Computed values

Crystal  System  Theory  Remark  Result
HF-assisted Si-O hydrolysis step in aqueous etching of SiO₂ (modeled by the Si(OSiH₃)(OH)₂-OSiH₃ cluster)  3 additional explicit H₂O, etchant at 1 mol L⁻¹, associative reaction path  LC-ωPBE-D3(BJ)/SMD//B3LYP-D4  this method missed its lab check  Gibbs energy of the reactant complex relative to the separated reactants (25 °C) 23.6 kJ/mol; Gibbs energy of the first transition state relative to the separated reactants (Si-O forms, 25 °C) 69.9 kJ/mol; Gibbs energy of the first intermediate relative to the separated reactants (adduct, 25 °C) 65.3 kJ/mol; Gibbs energy of the second transition state relative to the separated reactants (3 H transfers, 25 °C) 88.0 kJ/mol; Gibbs energy of the second intermediate relative to the separated reactants (adduct, 25 °C) 89.8 kJ/mol; Gibbs energy of the third intermediate relative to the separated reactants (adduct, 25 °C) 88.7 kJ/mol
the aqueous cleavage of the Si-O bond of Si(OH)F2-OSiH3 (a cluster model of SiO2) by HF2⁻ with NH4⁺  3 further explicit waters, etchant at 1 mol/L, its parts already together, associative path  ωB97M-V/SMD//B3LYP-D4  this method missed its lab check  Gibbs energy of the reactant complex relative to the separated reactants (25 °C) 20.4 kJ/mol; Gibbs energy of the first transition state relative to the separated reactants (Si-F forms, 25 °C) 22.4 kJ/mol; Gibbs energy of the first intermediate relative to the separated reactants (adduct, 25 °C) -6.1 kJ/mol; Gibbs energy of the second transition state relative to the separated reactants (Si-F forms and 3 H transfers, 25 °C) 32.0 kJ/mol; Gibbs energy of the second intermediate relative to the separated reactants (adduct, 25 °C) -23.2 kJ/mol; Gibbs energy of the third intermediate relative to the separated reactants (adduct, 25 °C) 11.2 kJ/mol
H₃PO₄-mediated Si–N bond cleavage in the Si(NHSiH₃)F₂-NHSiH₃ cluster model of SiN_x in water  3 additional explicit H₂O, etchant at 1 mol L⁻¹, associative reaction path  PBE0-D3(BJ)/SMD//B3LYP-D4  this method missed its lab check  Gibbs energy of the reactant complex relative to the separated reactants (25 °C) 26.7 kJ/mol; Gibbs energy of the first transition state relative to the separated reactants (Si-O forms, 25 °C) 34.3 kJ/mol; Gibbs energy of the first intermediate relative to the separated reactants (adduct, 25 °C) 29.0 kJ/mol; Gibbs energy of the second transition state relative to the separated reactants (2 H transfers, 25 °C) 27.3 kJ/mol; Gibbs energy of the second intermediate relative to the separated reactants (adduct, 25 °C) -2.5 kJ/mol; Gibbs energy of the third transition state relative to the separated reactants (Si-N breaks, 25 °C) 13.3 kJ/mol
breaking of the Si-N bond by F⁻(aq) in silicon nitride modeled as the cluster Si(OH)₃-NHSiF₃  3 additional explicit H₂O, etchant at 1 mol L⁻¹, associative reaction path  ωB97M-V/SMD//B3LYP-D4  this method missed its lab check  Gibbs energy of the reactant complex relative to the separated reactants (25 °C) 8.6 kJ/mol; Gibbs energy of the first transition state relative to the separated reactants (Si-F forms, 25 °C) 64.3 kJ/mol; Gibbs energy of the intermediate relative to the separated reactants (adduct, 25 °C) 8.6 kJ/mol; Gibbs energy of the second transition state relative to the separated reactants (Si-N breaks, 25 °C) 67.9 kJ/mol; Gibbs energy of the product complex relative to the separated reactants (25 °C) 4.8 kJ/mol
reaction of H₃O⁺(aq) with the GaP model cluster GaCl₂(H₂O)-PH₂ that hydrolyzes the Ga–P bond  reactants plus 3 explicit H2O, etchant conc. 1 M, hydrolysis route  ωB97M-V/C-PCM//B3LYP-D4  this method missed its lab check; includes the metal's uptake of water; the metal may hold too few waters  Gibbs energy of the reactant complex relative to the separated reactants (25 °C) 33.7 kJ/mol; Gibbs energy of the first transition state relative to the separated reactants (H transfer, 25 °C) 57.4 kJ/mol; Gibbs energy of the intermediate relative to the separated reactants (with the bond whole and no new group other than water on the metal, 25 °C) 7.7 kJ/mol; Gibbs energy of the second transition state relative to the separated reactants (Ga-P breaks, 25 °C) 13.6 kJ/mol; Gibbs energy of the product complex relative to the separated reactants (25 °C) 8.8 kJ/mol
the aqueous oxidation of the Si-Sn bond of Si(OH)3-SnH3 (a cluster model of SiGeSn) by H2O2  3 further explicit waters, etchant at 1 mol/L, multistep oxidation  LC-ωPBE-D3(BJ)/SMD//B3LYP-D4  this method missed its lab check  Gibbs energy of the reactant complex relative to the separated reactants (25 °C) 25.4 kJ/mol; Gibbs energy of the first intermediate relative to the separated reactants (adduct, 25 °C) 59.9 kJ/mol; Gibbs energy of the second transition state relative to the separated reactants (Si-Sn breaks and H transfer, 25 °C) 76.3 kJ/mol; Gibbs energy of the second intermediate relative to the separated reactants (with the bond broken and a new group on the center, 25 °C) 54.0 kJ/mol; Gibbs energy of the third transition state relative to the separated reactants (Sn-O forms, O-O breaks and H transfer, 25 °C) 103.1 kJ/mol; Gibbs energy of the product complex relative to the separated reactants (25 °C) -452.9 kJ/mol
H₃O⁺-assisted cleavage of the V–O bond by HF in water for the VO(OH)₂-OVO(OH)₂ cluster model of V₂O₅  route starting with metal binding of the new group, in 1 M pre-associated etchant with 3 extra explicit solvent waters  PBE0-D3(BJ)/SMD//B3LYP-D4  this method missed its lab check; includes the metal's uptake of water; the metal may hold too few waters; forms with a further bridge, which can be much lower, were left out  Gibbs energy of the reactant complex relative to the separated reactants (25 °C) 20.3 kJ/mol; Gibbs energy of the first transition state relative to the separated reactants (V-F forms and H transfer, 25 °C) 42.6 kJ/mol; Gibbs energy of the first intermediate relative to the separated reactants (with the bond whole and a new group other than water on the metal, 25 °C) -0.4 kJ/mol; Gibbs energy of the second transition state relative to the separated reactants (H transfer, 25 °C) 35.2 kJ/mol; Gibbs energy of the second intermediate relative to the separated reactants (with the bond whole and a new group other than water on the metal, 25 °C) 38.0 kJ/mol; Gibbs energy of the third transition state relative to the separated reactants (V-O breaks, 25 °C) 49.4 kJ/mol
aqueous-phase Si–H bond scission by H2O with H₃PO₄ assistance in the Si model cluster Si(SiH₃)₃-H  explicit solvation by 3 extra waters, 1 molar etchant, direct channel, not via an adduct  LC-ωPBE-D3(BJ)/SMD//B3LYP-D4  this method missed its lab check  Gibbs energy of the reactant complex relative to the separated reactants (25 °C) 23.8 kJ/mol; Gibbs energy of the transition state relative to the separated reactants (Si-O forms, Si-H breaks and 4 H transfers, 25 °C) 144.3 kJ/mol; Gibbs energy of the product complex relative to the separated reactants (25 °C) -10.9 kJ/mol
the aqueous cleavage of the Si-C bond of Si(CH2SiH3)F2-CH2SiH3 (a cluster model of SiC or SiCO) by OH⁻  3 further explicit waters, etchant at 1 mol/L, associative path  LC-ωPBE-D3(BJ)/SMD//B3LYP-D4  this method missed its lab check  Gibbs energy of the reactant complex relative to the separated reactants (25 °C) 31.9 kJ/mol; Gibbs energy of the first transition state relative to the separated reactants (Si-O forms and H transfer, 25 °C) 47.2 kJ/mol; Gibbs energy of the intermediate relative to the separated reactants (adduct, 25 °C) -18.6 kJ/mol; Gibbs energy of the second transition state relative to the separated reactants (Si-C breaks and H transfer, 25 °C) 111.7 kJ/mol; Gibbs energy of the product complex relative to the separated reactants (25 °C) -96.6 kJ/mol
aqueous-phase H₂O₂/NH₃ oxidation of the Si–Si bond in a Si(SiH₃)₂(OH)-SiH₃ cluster representing silicon  3 more explicit waters, c(etchant) = 1 mol/L, etchant preassembled, oxidation in multiple steps  PBE0-D3(BJ)/SMD//B3LYP-D4  this method missed its lab check  Gibbs energy of the reactant complex relative to the separated reactants (25 °C) 6.9 kJ/mol; Gibbs energy of the first transition state relative to the separated reactants (Si-O forms and H transfer, 25 °C) 56.9 kJ/mol; Gibbs energy of the intermediate relative to the separated reactants (adduct, 25 °C) 42.5 kJ/mol; Gibbs energy of the second transition state relative to the separated reactants (Si-O forms, Si-Si breaks, O-O breaks and H transfer, 25 °C) 46.2 kJ/mol; Gibbs energy of the product complex relative to the separated reactants (25 °C) -483.1 kJ/mol
the aqueous oxidation of the Ge-H bond of Ge(SiH3)2F-H (a cluster model of SiGe) by peracetic acid  3 further explicit waters, etchant at 1 mol/L, multistep oxidation  ωB97M-V/SMD//B3LYP-D4  this method missed its lab check  Gibbs energy of the reactant complex relative to the separated reactants (25 °C) 18.5 kJ/mol; Gibbs energy of the intermediate relative to the separated reactants (adduct, 25 °C) 18.6 kJ/mol; Gibbs energy of the product complex relative to the separated reactants (25 °C) -370.4 kJ/mol
wet-etch step in which HF in water breaks the Si-H bond of SiHF₂-H  3 additional explicit H₂O, etchant at 1 mol L⁻¹, associative reaction path  DLPNO-CCSD(T)/CBS//B3LYP-D4 plus ωB97M-V/SMD solvation  this method missed its lab check  Gibbs energy of the reactant complex relative to the separated reactants (25 °C) 29.6 kJ/mol; Gibbs energy of the first transition state relative to the separated reactants (Si-F forms and 2 H transfers, 25 °C) 33.7 kJ/mol; Gibbs energy of the intermediate relative to the separated reactants (adduct, 25 °C) 16.3 kJ/mol; Gibbs energy of the second transition state relative to the separated reactants (Si-H breaks and H transfer, 25 °C) 60.9 kJ/mol; Gibbs energy of the product complex relative to the separated reactants (25 °C) -71.9 kJ/mol
cleavage of the Ge–Si bond by aqueous HF₂⁻ in the GeH(SiH₃)(OH)-SiH₃ cluster model of SiGe  explicit solvation by 3 extra waters, 1 molar etchant, direct channel, not via an adduct  ωB97M-V/SMD//B3LYP-D4  this method missed its lab check  Gibbs energy of the reactant complex relative to the separated reactants (25 °C) 18.8 kJ/mol; Gibbs energy of the transition state relative to the separated reactants (Ge-F forms, Ge-Si breaks and H transfer, 25 °C) 139.2 kJ/mol; Gibbs energy of the product complex relative to the separated reactants (25 °C) -15.8 kJ/mol
the aqueous oxidation of the Ge-Si bond of GeH2(SiH3)-SiH3 (a cluster model of SiGe) by peracetic acid with HF  3 further explicit waters, etchant at 1 mol/L, its parts already together, one-step oxidation  r2SCAN-D4/SMD//B3LYP-D4  this method missed its lab check  Gibbs energy of the reactant complex relative to the separated reactants (25 °C) 23.2 kJ/mol; Gibbs energy of the transition state relative to the separated reactants (Ge-O forms, Si-O forms, Ge-Si breaks, O-O breaks and 2 H transfers, 25 °C) 71.1 kJ/mol; Gibbs energy of the product complex relative to the separated reactants (25 °C) -389.1 kJ/mol
aqueous cleavage of the Si-Si bond of Si(OSiH3)(SiH3)(OH)-SiH3 (a cluster model of silicon with oxygen) by HF2⁻  3 additional explicit H₂O, etchant at 1 mol L⁻¹, associative reaction path  LC-ωPBE-D3(BJ)/SMD//B3LYP-D4  this method missed its lab check  Gibbs energy of the reactant complex relative to the separated reactants (25 °C) 25.5 kJ/mol; Gibbs energy of the first transition state relative to the separated reactants (Si-F forms and 2 H transfers, 25 °C) 44.5 kJ/mol; Gibbs energy of the first intermediate relative to the separated reactants (adduct, 25 °C) 41.1 kJ/mol; Gibbs energy of the second transition state relative to the separated reactants (Si-Si breaks, 25 °C) 71.7 kJ/mol; Gibbs energy of the second intermediate relative to the separated reactants (with the bond broken and a new group on the center, 25 °C) 57.0 kJ/mol; Gibbs energy of the third transition state relative to the separated reactants (H transfer, 25 °C) 57.8 kJ/mol
H₃PO₄ pathway for Si–N cleavage of the SiO_xN_y model cluster Si(OSiH₃)(NH₂)₂-NHSiH₃ in water  3 additional explicit H₂O, etchant at 1 mol L⁻¹, associative reaction path  ωB97M-V/SMD//B3LYP-D4  this method missed its lab check  Gibbs energy of the reactant complex relative to the separated reactants (25 °C) 7.2 kJ/mol; Gibbs energy of the first transition state relative to the separated reactants (Si-O forms, 25 °C) 12.0 kJ/mol; Gibbs energy of the first intermediate relative to the separated reactants (adduct, 25 °C) -27.0 kJ/mol; Gibbs energy of the second transition state relative to the separated reactants (H transfer, 25 °C) -21.9 kJ/mol; Gibbs energy of the second intermediate relative to the separated reactants (adduct, 25 °C) -52.6 kJ/mol; Gibbs energy of the third transition state relative to the separated reactants (Si-O forms, 25 °C) -32.5 kJ/mol
HF₂⁻-induced rupture of the Ge–Ge bond in the model SiGe cluster Ge(SiH₃)₂(OH)-GeH₃ in water  explicit solvation by 3 extra waters, 1 molar etchant, direct channel, not via an adduct  PBE0-D3(BJ)/SMD//B3LYP-D4  this method missed its lab check  Gibbs energy of the reactant complex relative to the separated reactants (25 °C) 20.3 kJ/mol; Gibbs energy of the first transition state relative to the separated reactants (Ge-F forms and Ge-Ge breaks, 25 °C) 129.1 kJ/mol; Gibbs energy of the first intermediate relative to the separated reactants (with the bond broken and a new group on the center, 25 °C) 119.6 kJ/mol; Gibbs energy of the second transition state relative to the separated reactants (Ge-F forms and 2 H transfers, 25 °C) 143.1 kJ/mol; Gibbs energy of the second intermediate relative to the separated reactants (with the bond broken and a new group on the center, 25 °C) 135.7 kJ/mol; Gibbs energy of the product complex relative to the separated reactants (25 °C) 34.6 kJ/mol
aqueous cleavage of the In-O bond of In(OH)2(H2O)-OSn(OH)3 (a cluster model of an oxide of In, Ga, Zn or Sn, such as IGZO or ITO) by HF with H3O⁺  route starting with metal binding of the new group, in 1 M pre-associated etchant with 3 extra explicit solvent waters  r2SCAN-D4/SMD//B3LYP-D4  this method missed its lab check; includes the metal's uptake of water; the metal may hold too few waters; forms with a further bridge, which can be much lower, were left out  Gibbs energy of the reactant complex relative to the separated reactants (25 °C) -161.4 kJ/mol; Gibbs energy of the first transition state relative to the separated reactants (In-F forms, 25 °C) -124.4 kJ/mol; Gibbs energy of the intermediate relative to the separated reactants (with the bond whole and a new group other than water on the metal, 25 °C) -178.5 kJ/mol; Gibbs energy of the second transition state relative to the separated reactants (In-O breaks, 25 °C) -127.9 kJ/mol; Gibbs energy of the product complex relative to the separated reactants (25 °C) -159.9 kJ/mol
Si-Si scission by HF(aq) (Si model cluster: Si(OH)₃-SiH₃)  3 additional explicit H₂O, etchant at 1 mol L⁻¹, associative reaction path  LC-ωPBE-D3(BJ)/SMD//B3LYP-D4  this method missed its lab check  Gibbs energy of the reactant complex relative to the separated reactants (25 °C) 17.4 kJ/mol; Gibbs energy of the first transition state relative to the separated reactants (Si-F forms and 2 H transfers, 25 °C) 52.4 kJ/mol; Gibbs energy of the intermediate relative to the separated reactants (adduct, 25 °C) 40.9 kJ/mol; Gibbs energy of the second transition state relative to the separated reactants (Si-Si breaks and 3 H transfers, 25 °C) 91.0 kJ/mol; Gibbs energy of the product complex relative to the separated reactants (25 °C) -107.1 kJ/mol
Si–O bond cleavage in Si(OSiH₃)F₂-OSiH₃ (a cluster model of SiO₂) by HF in aqueous solution  6 additional explicit H₂O, etchant at 1 mol L⁻¹, associative reaction path  ωB97M-V/SMD//B3LYP-D4  this method missed its lab check  Gibbs energy of the reactant complex relative to the separated reactants (25 °C) 35.5 kJ/mol; Gibbs energy of the first transition state relative to the separated reactants (Si-F forms, 25 °C) 37.3 kJ/mol; Gibbs energy of the first intermediate relative to the separated reactants (adduct, 25 °C) 6.9 kJ/mol; Gibbs energy of the second transition state relative to the separated reactants (Si-O forms, 25 °C) 36.7 kJ/mol; Gibbs energy of the second intermediate relative to the separated reactants (adduct, 25 °C) 27.0 kJ/mol; Gibbs energy of the third transition state relative to the separated reactants (H transfer, 25 °C) 41.0 kJ/mol
hydrolysis of the Ge–Si bond in the SiGe cluster model Ge(SiH₃)₂F-SiH₃ by H2O in aqueous solution  associative pathway in pure water, 3 extra explicit H2O  ωB97M-V/C-PCM//B3LYP-D4  this method missed its lab check  Gibbs energy of the reactant complex relative to the separated reactants (25 °C) 16.4 kJ/mol; Gibbs energy of the second transition state relative to the separated reactants (Ge-Si breaks and 2 H transfers, 25 °C) 175.2 kJ/mol; Gibbs energy of the product complex relative to the separated reactants (25 °C) 9.5 kJ/mol
aqueous cleavage of the Zn-O bond of Zn(OH)(H2O)2-OGa(OH)2(H2O) (a cluster model of an oxide of In, Ga, Zn or Sn, such as IGZO or ITO) by oxalic acid  1 M etchant, 3 more waters treated explicitly, bond from the metal to the incoming group forms first  ωB97M-V/C-PCM//B3LYP-D4  this method missed its lab check; includes the metal's uptake of water; the metal may hold too few waters; forms with a further bridge, which can be much lower, were left out  Gibbs energy of the reactant complex relative to the separated reactants (25 °C) -34.8 kJ/mol; Gibbs energy of the first transition state relative to the separated reactants (Zn-O forms, 25 °C) -25.1 kJ/mol; Gibbs energy of the first intermediate relative to the separated reactants (with the bond whole and a new group other than water on the metal, 25 °C) -57.8 kJ/mol; Gibbs energy of the second transition state relative to the separated reactants (Zn-O forms, 25 °C) -46.7 kJ/mol; Gibbs energy of the second intermediate relative to the separated reactants (with the bond whole and a new group other than water on the metal, 25 °C) -67.1 kJ/mol; Gibbs energy of the third intermediate relative to the separated reactants (with the bond whole and a new group other than water on the metal, 25 °C) -67.5 kJ/mol
Si–O bond cleavage in Si(OSiH₃)₃-OH (a cluster model of SiO₂) by H₃PO₄ in aqueous solution  3 additional explicit H₂O, etchant at 1 mol L⁻¹, associative reaction path  ωB97M-V/C-PCM//B3LYP-D4  this method missed its lab check  Gibbs energy of the reactant complex relative to the separated reactants (25 °C) 23.2 kJ/mol; Gibbs energy of the first transition state relative to the separated reactants (Si-O forms, 25 °C) 54.4 kJ/mol; Gibbs energy of the first intermediate relative to the separated reactants (adduct, 25 °C) 50.5 kJ/mol; Gibbs energy of the second transition state relative to the separated reactants (H transfer, 25 °C) 69.5 kJ/mol; Gibbs energy of the second intermediate relative to the separated reactants (adduct, 25 °C) 52.7 kJ/mol; Gibbs energy of the third transition state relative to the separated reactants (Si-O breaks, 25 °C) 53.4 kJ/mol
breaking of the Si-N bond by F⁻(aq) in silicon nitride modeled as the cluster Si(NHSiH₃)₂(OH)-NHSiH₃  3 additional explicit H₂O, etchant at 1 mol L⁻¹, associative reaction path  DLPNO-CCSD(T)/CBS//B3LYP-D4 plus ωB97M-V/SMD solvation  this method missed its lab check  Gibbs energy of the reactant complex relative to the separated reactants (25 °C) 29.7 kJ/mol; Gibbs energy of the first transition state relative to the separated reactants (Si-F forms, 25 °C) 53.2 kJ/mol; Gibbs energy of the first intermediate relative to the separated reactants (adduct, 25 °C) 29.5 kJ/mol; Gibbs energy of the second intermediate relative to the separated reactants (adduct, 25 °C) 70.6 kJ/mol; Gibbs energy of the product complex relative to the separated reactants (25 °C) 5.2 kJ/mol